HISS predicts that interstitial O atom in the vicinity of the a-Al<sub>2</sub>O<sub>3</sub>/a-InGa<sub>3</sub>Zn<sub>2</sub>O<sub>8</sub> interface (amorphous Al<sub>2</sub>O<sub>3</sub> layer, 2.9 Å away from interface 2, bonded to 4 aluminum atom(s) when the charge is +2 and 3 when it is -2) (remark: one site in one model; shallow levels aren't counted; the defect moves or rebonds away from this site) has an equilibrium trap charge state with E<sub>F</sub> at E<sub>v</sub> of a-InGa<sub>3</sub>Zn<sub>2</sub>O<sub>8</sub> of 2 e and a q at E<sub>F</sub> = E<sub>CBM</sub> of amorphous InGa<sub>3</sub>Zn<sub>2</sub>O<sub>8</sub> of -2 e.